diamond cubic elemental silicon [Fd-3m], C–H complex (C_{i}–H_{i}), charge +1, Cs symmetry, local vibrational mode: the 3rd highest of 7, a bend or wag of H across its bond to C by PBEsol at r2SCAN's lattice → harmonic wavenumber for a supercell of 64 lattice sites with single-k-point sampling 891 cm^-1